{"formula": "PaOBr3 (protactinium(V) oxybromide)", "sg": "C2/m, #12", "case": "p-type conduction", "xc": "r2SCAN + spin-orbit coupling", "Seebeck coefficient at 600 K (doping 1e+18 per cm³) [μV/K]": 706, "Seebeck coefficient at 600 K (doping 1e+19 per cm³) [μV/K]": 507, "Seebeck coefficient at 600 K (doping 1e+20 per cm³) [μV/K]": 310, "Seebeck coefficient at 600 K (doping 1e+21 per cm³) [μV/K]": 127}
{"formula": "orthorhombic sodium perchlorate", "sg": "Cmcm, #63", "case": "n-type carriers", "xc": "HSE06 + spin-orbit coupling", "Seebeck coefficient at 600 K (doping 1e+18 per cm³) [μV/K]": -513, "Seebeck coefficient at 600 K (doping 1e+19 per cm³) [μV/K]": -316, "Seebeck coefficient at 600 K (doping 1e+20 per cm³) [μV/K]": -138}
{"formula": "α-neodymium metaborate", "case": "p-type conduction", "xc": "r2SCAN + spin-orbit coupling", "Seebeck coefficient at 600 K (doping 1e+18 per cm³) [μV/K]": 756, "Seebeck coefficient at 600 K (doping 1e+19 per cm³) [μV/K]": 558, "Seebeck coefficient at 600 K (doping 1e+20 per cm³) [μV/K]": 361, "Seebeck coefficient at 600 K (doping 1e+21 per cm³) [μV/K]": 172}
{"formula": "Ge3Te2Se", "sg": "P3m1", "case": "electrons", "xc": "HSE06 + spin-orbit coupling", "Seebeck coefficient at 600 K (doping 1e+18 per cm³) [μV/K]": -502, "Seebeck coefficient at 600 K (doping 1e+19 per cm³) [μV/K]": -334, "Seebeck coefficient at 600 K (doping 1e+20 per cm³) [μV/K]": -166, "Seebeck coefficient at 600 K (doping 1e+21 per cm³) [μV/K]": -102}
{"formula": "Sr2Sb2O7 (strontium pyroantimonate)", "sg": "Imma, #74", "case": "n-type carriers", "xc": "r2SCAN + spin-orbit coupling", "Seebeck coefficient at 600 K (doping 1e+18 per cm³) [μV/K]": -444, "Seebeck coefficient at 600 K (doping 1e+19 per cm³) [μV/K]": -251, "Seebeck coefficient at 600 K (doping 1e+20 per cm³) [μV/K]": -92}
{"formula": "SbPO4 (antimony orthophosphate)", "sg": "P2_1/m, #11", "case": "n-type carriers", "xc": "HSE06 + spin-orbit coupling", "Seebeck coefficient at 600 K (doping 1e+18 per cm³) [μV/K]": -766, "Seebeck coefficient at 600 K (doping 1e+19 per cm³) [μV/K]": -568, "Seebeck coefficient at 600 K (doping 1e+20 per cm³) [μV/K]": -371, "Seebeck coefficient at 600 K (doping 1e+21 per cm³) [μV/K]": -183}
{"formula": "MgHfPd2Bi2", "sg": "I-42d, #122", "case": "p-type conduction", "xc": "HSE06 + spin-orbit coupling", "Seebeck coefficient at 600 K (doping 1e+18 per cm³) [μV/K]": 36, "Seebeck coefficient at 600 K (doping 1e+19 per cm³) [μV/K]": 55, "Seebeck coefficient at 600 K (doping 1e+20 per cm³) [μV/K]": 111, "Seebeck coefficient at 600 K (doping 1e+21 per cm³) [μV/K]": 53}
{"formula": "Sr3Te2S", "sg": "P-3m1, #164", "case": "p-type conduction", "xc": "r2SCAN + spin-orbit coupling", "Seebeck coefficient at 600 K (doping 1e+18 per cm³) [μV/K]": 513, "Seebeck coefficient at 600 K (doping 1e+19 per cm³) [μV/K]": 318, "Seebeck coefficient at 600 K (doping 1e+20 per cm³) [μV/K]": 148, "Seebeck coefficient at 600 K (doping 1e+21 per cm³) [μV/K]": 55}
{"formula": "Y(CN2)F", "sg": "P2_1/m, #11", "case": "n-type carriers", "xc": "HSE06 + spin-orbit coupling", "Seebeck coefficient at 600 K (doping 1e+18 per cm³) [μV/K]": -616, "Seebeck coefficient at 600 K (doping 1e+19 per cm³) [μV/K]": -418, "Seebeck coefficient at 600 K (doping 1e+20 per cm³) [μV/K]": -225, "Seebeck coefficient at 600 K (doping 1e+21 per cm³) [μV/K]": -71}
{"formula": "YSnF7", "sg": "P2_1/c, #14", "case": "p-type conduction", "xc": "r2SCAN + spin-orbit coupling", "remark": "The holes are so heavy that they may hop rather than move in bands, which the calculation assumes", "Seebeck coefficient at 600 K (doping 1e+18 per cm³) [μV/K]": 832, "Seebeck coefficient at 600 K (doping 1e+19 per cm³) [μV/K]": 634, "Seebeck coefficient at 600 K (doping 1e+20 per cm³) [μV/K]": 436, "Seebeck coefficient at 600 K (doping 1e+21 per cm³) [μV/K]": 237}
{"formula": "Tl3V5O14", "sg": "P31m, #157", "case": "p-type conduction", "xc": "r2SCAN + spin-orbit coupling", "Seebeck coefficient at 600 K (doping 1e+18 per cm³) [μV/K]": 749, "Seebeck coefficient at 600 K (doping 1e+19 per cm³) [μV/K]": 551, "Seebeck coefficient at 600 K (doping 1e+20 per cm³) [μV/K]": 352, "Seebeck coefficient at 600 K (doping 1e+21 per cm³) [μV/K]": 150}
{"formula": "BaZnSbF", "sg": "P4/nmm", "case": "holes", "xc": "r2SCAN + spin-orbit coupling", "remark": "The undoped crystal's own electrons and holes change the coefficient by 10 μV/K or more up to 10²⁰ per cm³ at 300 K, up to 10²⁰ at 600 K and up to 10²¹ at 900 K, and the second set's often at heavier doping and lower temperature too. Those values, of which some even have their sign reversed, hang on the gap, and on giving electrons and holes the same relaxation time. r2SCAN can close a real gap", "Seebeck coefficient at 600 K (doping 1e+18 per cm³) [μV/K]": 1, "Seebeck coefficient at 600 K (doping 1e+19 per cm³) [μV/K]": 3, "Seebeck coefficient at 600 K (doping 1e+20 per cm³) [μV/K]": 21, "Seebeck coefficient at 600 K (doping 1e+21 per cm³) [μV/K]": 45}
{"formula": "alpha-lithium nitridovanadate", "case": "n-type carriers", "xc": "HSE06 + spin-orbit coupling", "Seebeck coefficient at 600 K (doping 1e+18 per cm³) [μV/K]": -661, "Seebeck coefficient at 600 K (doping 1e+19 per cm³) [μV/K]": -463, "Seebeck coefficient at 600 K (doping 1e+20 per cm³) [μV/K]": -266, "Seebeck coefficient at 600 K (doping 1e+21 per cm³) [μV/K]": -94}
{"formula": "ZrMo2O8", "sg": "C2/c", "case": "electrons", "xc": "HSE06 + spin-orbit coupling", "Seebeck coefficient at 600 K (doping 1e+18 per cm³) [μV/K]": -683, "Seebeck coefficient at 600 K (doping 1e+19 per cm³) [μV/K]": -485, "Seebeck coefficient at 600 K (doping 1e+20 per cm³) [μV/K]": -292, "Seebeck coefficient at 600 K (doping 1e+21 per cm³) [μV/K]": -128}
{"formula": "AgZn2GaTe4", "sg": "I-42m, #121", "case": "n-type carriers", "xc": "r2SCAN + spin-orbit coupling", "Seebeck coefficient at 600 K (doping 1e+18 per cm³) [μV/K]": -300, "Seebeck coefficient at 600 K (doping 1e+19 per cm³) [μV/K]": -136, "Seebeck coefficient at 600 K (doping 1e+20 per cm³) [μV/K]": -102}
{"formula": "Ca3As2P", "sg": "P-62m, #189", "case": "n-type carriers", "xc": "HSE06 + spin-orbit coupling", "Seebeck coefficient at 600 K (doping 1e+18 per cm³) [μV/K]": -398, "Seebeck coefficient at 600 K (doping 1e+19 per cm³) [μV/K]": -355, "Seebeck coefficient at 600 K (doping 1e+20 per cm³) [μV/K]": -180, "Seebeck coefficient at 600 K (doping 1e+21 per cm³) [μV/K]": -49}
{"formula": "β-LiAl", "sg": "Fd-3m", "case": "electrons", "xc": "HSE06 + spin-orbit coupling", "Seebeck coefficient at 600 K (doping 1e+18 per cm³) [μV/K]": -20, "Seebeck coefficient at 600 K (doping 1e+19 per cm³) [μV/K]": -20, "Seebeck coefficient at 600 K (doping 1e+20 per cm³) [μV/K]": -25, "Seebeck coefficient at 600 K (doping 1e+21 per cm³) [μV/K]": -50}
{"formula": "Ca3B2S6", "sg": "C2/c, #15", "case": "n-type carriers", "xc": "r2SCAN + spin-orbit coupling", "Seebeck coefficient at 600 K (doping 1e+18 per cm³) [μV/K]": -717, "Seebeck coefficient at 600 K (doping 1e+19 per cm³) [μV/K]": -519, "Seebeck coefficient at 600 K (doping 1e+20 per cm³) [μV/K]": -322, "Seebeck coefficient at 600 K (doping 1e+21 per cm³) [μV/K]": -134}
{"formula": "Ag2HgGeTeSe3", "sg": "Cm, #8", "case": "n-type carriers", "xc": "r2SCAN + spin-orbit coupling", "remark": "The undoped crystal's own electrons and holes change the coefficient by 10 μV/K or more up to 10¹⁸ per cm³ at 300 K, up to 10¹⁹ at 600 K and up to 10¹⁹ at 900 K, and the second set's often at heavier doping and lower temperature too. Those values hang on the gap, and on giving electrons and holes the same relaxation time. r2SCAN usually makes a gap too narrow. HSE06 gives these bands a gap of 0.35 eV", "Seebeck coefficient at 600 K (doping 1e+18 per cm³) [μV/K]": -44, "Seebeck coefficient at 600 K (doping 1e+19 per cm³) [μV/K]": -83, "Seebeck coefficient at 600 K (doping 1e+20 per cm³) [μV/K]": -88}
{"formula": "Ba2SrIn2As4", "sg": "C2/m, #12", "case": "p-type conduction", "xc": "HSE06 + spin-orbit coupling", "Seebeck coefficient at 600 K (doping 1e+18 per cm³) [μV/K]": 580, "Seebeck coefficient at 600 K (doping 1e+19 per cm³) [μV/K]": 390, "Seebeck coefficient at 600 K (doping 1e+20 per cm³) [μV/K]": 201, "Seebeck coefficient at 600 K (doping 1e+21 per cm³) [μV/K]": 72}
{"formula": "BaLaAgTe2Se", "sg": "Cmcm, #63", "case": "n-type carriers", "xc": "r2SCAN + spin-orbit coupling", "Seebeck coefficient at 600 K (doping 1e+18 per cm³) [μV/K]": -527, "Seebeck coefficient at 600 K (doping 1e+19 per cm³) [μV/K]": -331, "Seebeck coefficient at 600 K (doping 1e+20 per cm³) [μV/K]": -151, "Seebeck coefficient at 600 K (doping 1e+21 per cm³) [μV/K]": -44}
{"formula": "CaAlB3O7", "sg": "Cmme, #67", "case": "n-type carriers", "xc": "r2SCAN + spin-orbit coupling", "Seebeck coefficient at 600 K (doping 1e+18 per cm³) [μV/K]": -588, "Seebeck coefficient at 600 K (doping 1e+19 per cm³) [μV/K]": -391, "Seebeck coefficient at 600 K (doping 1e+20 per cm³) [μV/K]": -205, "Seebeck coefficient at 600 K (doping 1e+21 per cm³) [μV/K]": -78}
{"formula": "Zn2SiO5", "sg": "Imm2", "case": "holes", "xc": "r2SCAN + spin-orbit coupling", "remark": "The holes are so heavy that they may hop rather than move in bands, which the calculation assumes", "Seebeck coefficient at 600 K (doping 1e+18 per cm³) [μV/K]": 792, "Seebeck coefficient at 600 K (doping 1e+19 per cm³) [μV/K]": 594, "Seebeck coefficient at 600 K (doping 1e+20 per cm³) [μV/K]": 395, "Seebeck coefficient at 600 K (doping 1e+21 per cm³) [μV/K]": 189}
{"formula": "Ba3Bi2O6", "sg": "P-1, #2", "case": "n-type carriers", "xc": "r2SCAN + spin-orbit coupling", "Seebeck coefficient at 600 K (doping 1e+18 per cm³) [μV/K]": -711, "Seebeck coefficient at 600 K (doping 1e+19 per cm³) [μV/K]": -512, "Seebeck coefficient at 600 K (doping 1e+20 per cm³) [μV/K]": -314, "Seebeck coefficient at 600 K (doping 1e+21 per cm³) [μV/K]": -116}
{"formula": "SrGa2Te4", "sg": "Cccm, #66", "case": "n-type carriers", "xc": "r2SCAN + spin-orbit coupling", "remark": "The undoped crystal's own electrons and holes change the coefficient by 10 μV/K or more up to 10¹⁸ per cm³ at 600 K and up to 10¹⁹ at 900 K, and the second set's often at heavier doping and lower temperature too. Those values hang on the gap, and on giving electrons and holes the same relaxation time. r2SCAN usually makes a gap too narrow. HSE06 gives these bands a gap of 0.85 eV", "Seebeck coefficient at 600 K (doping 1e+18 per cm³) [μV/K]": -386, "Seebeck coefficient at 600 K (doping 1e+19 per cm³) [μV/K]": -211, "Seebeck coefficient at 600 K (doping 1e+20 per cm³) [μV/K]": -69}
{"formula": "Mg3Nb2O8", "sg": "C2/m, #12", "case": "n-type carriers", "xc": "HSE06 + spin-orbit coupling", "Seebeck coefficient at 600 K (doping 1e+18 per cm³) [μV/K]": -785, "Seebeck coefficient at 600 K (doping 1e+19 per cm³) [μV/K]": -587, "Seebeck coefficient at 600 K (doping 1e+20 per cm³) [μV/K]": -390, "Seebeck coefficient at 600 K (doping 1e+21 per cm³) [μV/K]": -202}
{"formula": "CaMgP2O7 (calcium magnesium diphosphate)", "sg": "P-1, #2", "case": "n-type carriers", "xc": "r2SCAN + spin-orbit coupling", "Seebeck coefficient at 600 K (doping 1e+18 per cm³) [μV/K]": -495, "Seebeck coefficient at 600 K (doping 1e+19 per cm³) [μV/K]": -299, "Seebeck coefficient at 600 K (doping 1e+20 per cm³) [μV/K]": -125}
{"formula": "SrC2O2N2 (strontium cyanate)", "sg": "R3c, #161", "case": "n-type carriers", "xc": "HSE06 + spin-orbit coupling", "Seebeck coefficient at 600 K (doping 1e+18 per cm³) [μV/K]": -758, "Seebeck coefficient at 600 K (doping 1e+19 per cm³) [μV/K]": -560, "Seebeck coefficient at 600 K (doping 1e+20 per cm³) [μV/K]": -361, "Seebeck coefficient at 600 K (doping 1e+21 per cm³) [μV/K]": -160}
{"formula": "post-perovskite CaPtO3", "case": "p-type conduction", "xc": "HSE06 + spin-orbit coupling", "Seebeck coefficient at 600 K (doping 1e+18 per cm³) [μV/K]": 819, "Seebeck coefficient at 600 K (doping 1e+19 per cm³) [μV/K]": 621, "Seebeck coefficient at 600 K (doping 1e+20 per cm³) [μV/K]": 422, "Seebeck coefficient at 600 K (doping 1e+21 per cm³) [μV/K]": 225}
{"formula": "ZrP2O7", "sg": "Pa-3", "case": "electrons", "xc": "r2SCAN + spin-orbit coupling", "Seebeck coefficient at 600 K (doping 1e+18 per cm³) [μV/K]": -696, "Seebeck coefficient at 600 K (doping 1e+19 per cm³) [μV/K]": -498, "Seebeck coefficient at 600 K (doping 1e+20 per cm³) [μV/K]": -301, "Seebeck coefficient at 600 K (doping 1e+21 per cm³) [μV/K]": -118}
{"formula": "rock-salt CaTe", "sg": "Fm-3m", "case": "holes", "xc": "r2SCAN + spin-orbit coupling", "Seebeck coefficient at 600 K (doping 1e+18 per cm³) [μV/K]": 539, "Seebeck coefficient at 600 K (doping 1e+19 per cm³) [μV/K]": 342, "Seebeck coefficient at 600 K (doping 1e+20 per cm³) [μV/K]": 161, "Seebeck coefficient at 600 K (doping 1e+21 per cm³) [μV/K]": 49}
{"formula": "SrZrGeO5", "sg": "C2/c, #15", "case": "n-type carriers", "xc": "r2SCAN + spin-orbit coupling", "Seebeck coefficient at 600 K (doping 1e+18 per cm³) [μV/K]": -508, "Seebeck coefficient at 600 K (doping 1e+19 per cm³) [μV/K]": -312, "Seebeck coefficient at 600 K (doping 1e+20 per cm³) [μV/K]": -136, "Seebeck coefficient at 600 K (doping 1e+21 per cm³) [μV/K]": -38}